DFT results

r²SCAN+rVV10 predicts that BiOBr on Bi2Se3 has an interface dipole Δ of -0.063 eV.